crystal & space group & functional & bulk elastic modulus [GPa] \\
\hline
AgGaSi2As4 & I-4 & DFT (r2SCAN) & 74 \\
Li2WSiN4 & I-4 & DFT (r2SCAN) & 95 \\
MgZnSe2 & Pmn21 & r²SCAN+rVV10 & 58 \\
NHF6 & R3m & r²SCAN+rVV10 & 22 \\
NaCaCu2O4 & I4/mmm & DFT (r2SCAN) & 122 \\
ZrTi3C4 & R-3m & DFT (r2SCAN) & 250 \\
HfAl3C3 & P63/mmc & DFT (r2SCAN) & 198 \\
V3Co2PN & Fd-3m & DFT (r2SCAN) & 270 \\